Computed values

a mean-field microkinetic model on rev-vdW-DF2 (worse than guessing on published processes) run on rhodium thermal ALD on Rh(211), metal precursor [RhCl(PF3)2]2, co-reactant N2H4, doses: 10 Pa for 2 s then 100 Pa for 10 s, with 5 s purges (remark: this model missed its lab check; every site acts as a step edge in the model; self-limited growth) finished: net Rh loading per cycle at T = 100 °C = 4.8 atoms/nm², net Rh loading per cycle at T = 200 °C = 4.6 atoms/nm², net Rh loading per cycle at T = 300 °C = 6.5 atoms/nm²